Simulation summary

NbV2Si6 (C222) was studied in DFT-PBE, where its cell volume per atom equals 13.5 Å³/atom. Within MEAM (force field), PdNi (P-3m1) is found to have a cell volume per atom of 13.1 Å³/atom. Within DFT-PBE, CdZn2O3 (P3m1) is found to have a cell volume per atom of 13.8 Å³/atom. Pb5CdTe6 (C2/m) (+1.5% uniaxial strain along [010]) was studied in GFN1-xTB (tight binding), where its cell volume per atom equals 30.2 Å³/atom.